First-principles data

At the r²SCAN+rVV10 level, Al$_2$In$_2$SbAs$_3$ in Cmmm (remark: doubtful: it includes the strain energy of another functional's geometry) shows a formation energy from the elements of -0.1 eV atom⁻¹.
According to AM05, ZnPbTe$_2$ in R$\bar{3}$m (at 0.5 GPa) has an electronic density of states near the Fermi level (within about 0.2 eV) of 0.201 states/eV per atom and a Fermi-surface average of v$_F$ of 5.552 10⁵ m/s.
At the PBEsol+SOC level, AlB2-type tantalum diboride in P6/mmm shows an electronic density of states near the Fermi level (within about 0.2 eV) of 0.333 states/eV per atom and a Fermi-surface average of v$_F$ of 8.542 10⁵ m/s.
At the GGA-PBEsol level, LiMnAs in P4/nmm (remark: not the ground state) shows a crystal density of 5.057 g cm⁻³, a mean nearest-neighbour distance of 2.427 Å, a unit cell dimension a of 3.827 Å, a cell parameter along the c axis of 6.133 Å and a mean As-site bond distance (CN = 8) of 2.454 Å. Measurements on LiMnAs (LiMnP type, P4/nmm) find a density of 4.02 g/cm³ (measured density).
According to GGA-PBEsol, a 2D form of Ti$_2$SSe$_3$ has an electronic density of states near the Fermi level (within about 0.2 eV) of 0.278 states/eV per atom.
According to HSE, vanadium(II) oxide in I$\bar{4}$m2 has a calculated band-gap energy of 0.0 eV.
At the r²SCAN level, Al$_2$Pd$_5$Y in I4/mmm shows a volume per atom of 16 A^3/atom.
According to DFT-LDA, Al$_3$Ti$_2$W in Amm2 has an electronic density of states near the Fermi level (within about 0.2 eV) of 0.718 states/eV per atom.
At the r²SCAN level, HfLa$_2$SrO$_6$ in R$\bar{3}$ shows a calculated band-gap energy of 4.6 eV.
According to r²SCAN, Ni$_5$Ba$_6$O$_{15}$ in R32 (at 3 GPa) has a magnetic moment of 0.1 μB/atom.
According to r²SCAN, InScS$_2$ in P6$_3$/mmc (-1% biaxial strain in the (10-10) plane) has a calculated direct gap E$_g$,dir of 1.464 eV.
According to MACE-MPA-0+D3(BJ) (machine-learned potential), SnAl$_2$CdO$_6$ in P$\bar{3}$m1 (-1% biaxial strain in the (0001) plane) has a volume per atom of 12 A^3/atom.
According to HSE, bismuth iron oxide in P4mm (+1.5% uniaxial strain along [100]) has a magnetic moment of 0.0 μB/atom. Experiment gives BiFeO3 (perovskite) a saturation moment per atom of 0.01 μB (in a saturating field, 5 K, weak ferromagnetism of canted antiferromagnet, epitaxial film, SQUID magnetometry).
According to PBE0, tetragonal CHN (at 3 GPa) has a calculated band-gap energy of 8.7 eV.
At the LAK level, SnAuNi$_2$ in F$\bar{4}$3m (on the lattice of Ni2CuSn) shows a magnetic moment of 0.0 μB/atom.
At the GGA-PBEsol level, Ru$_2$Ge in P6$_3$/mmc (remark: doubtful) shows a formation energy from the elements of 0.1 eV atom⁻¹.
According to EAM (force field), Cu$_7$W in I4/mmm has a volume per atom of 13 A^3/atom.
According to MS0, Al$_4$InMn$_5$ in P4/mmm has a calculated band-gap energy of 0.0 eV.
According to HSE, Ir$_{12}$PtNi in P$\bar{1}$ has an electronic density of states near the Fermi level (within about 0.4 eV) of 0.741 states/eV per atom.
According to MACE-MPA-0 (machine-learned potential), Hg$_3$Cd$_5$Se$_6$Te$_2$ in R3m (+1.5% uniaxial strain along [1-100], other dimensions held) has a strain energy of 1.366 meV atom⁻¹ and a uniaxial stress (+ tensile, − compressive) of 0.899 GPa.
According to r²SCAN, Ni$_2$PdCo$_5$ in R3m (at 15 GPa) has a magnetic moment of 1.3 μB/atom.
At the HSE level, AlY$_4$S$_3$ in I4/mmm (on the lattice of Y4InS3) shows an elastic modulus C$_{33}$ of 173.4 GPa, an elastic modulus C$_{44}$ of 36.05 GPa, a Voigt-Reuss-Hill Poisson ratio ν$_{VRH}$ of 0.217, an isotropic aggregate V$_P$ of 5.594 km/s, a shear sound speed (polycrystalline) of 3.363 km/s and a Debye temperature (elastic) of 387.7 K.
At the PET-OMat-S (machine-learned potential) level, Ca$_3$SrS$_4$ in Cmmm shows a VRH shear modulus G of 37.10 GPa, a polycrystalline Young's modulus (Hill) of 90.80 GPa, a Voigt-Reuss-Hill Poisson ratio ν$_{VRH}$ of 0.224, an isotropic aggregate V$_P$ of 6.051 km/s, a shear sound speed (polycrystalline) of 3.610 km/s and a Debye temperature (elastic) of 409.6 K.
According to WC, Sn3SeTe2 in I4/mmm (+1.5% uniaxial strain along [001]) has a volume per atom of 30 A^3/atom.